DFT results

Calculations on HfPdZn2 in F-43m with PET-OMat-S (machine-learned potential) yield a lowest optical phonon at the zone centre (negative if imaginary) of 118.5 cm⁻¹.
With HSE06, we obtain for Pd2PtAu in P4/mmm a lowest optical phonon at the zone centre (negative if imaginary) of 76.04 cm⁻¹.
With SG4, we obtain for Li2SnF6 in P-31m a lowest optical phonon at the zone centre (negative if imaginary) of 166.5 cm⁻¹, a mean electronic relative permittivity of 2.245, a long-wavelength refractive index (mean over directions) of 1.498 and a birefringence (extraordinary less ordinary index) of 0.004.
Calculations on Ba3PtO4 in I4/mmm (biaxial ε_∥ = +1%, (001) plane) with r2SCAN yield a lowest optical phonon at the zone centre (negative if imaginary) of 36.53 cm⁻¹, a mean electronic relative permittivity of 4.994, a long-wavelength refractive index (mean over directions) of 2.235 and a birefringence (extraordinary less ordinary index) of -0.209.
With PBEsol, we obtain for In3Al2As5 in R3m (at a pressure of 4 GPa) a lowest optical phonon at the zone centre (negative if imaginary) of 29.98 cm⁻¹.
With GFN1-xTB (tight binding), we obtain for CdPb3Se3Te in R3m a lowest optical phonon at the zone centre (negative if imaginary) of 42.32 cm⁻¹.
With r²SCAN+rVV10, we obtain for Ga2GeSb2Te7 in P-3m1 (on the lattice of Sc2GeSb2Te7) a lowest optical phonon at the zone centre (negative if imaginary) of -75.47 cm⁻¹.
Calculations on Ti6IrBi in Pm-3 with HSE06 yield a lowest optical phonon at the zone centre (negative if imaginary) of 98.44 cm⁻¹.